Calculated properties

[r2SCAN+rVV10] SiH2Cl2 on the bare TaC(100) surface, coverage 0.78 × 10¹⁴ cm⁻², molecular state (remark: at best metastable, as a reacted form is lower in r2SCAN+rVV10): minimum Cl-Ta distance between adsorbate Cl and surface Ta = 2.74 Å, minimum H-Ta distance between adsorbate H and surface Ta = 2.13 Å, minimum Si-C distance between adsorbate Si and surface C = 1.80 Å, largest adsorption-induced change in Si-H bond length = 0.138 Å, largest adsorption-induced change in Si-Cl bond length = 0.131 Å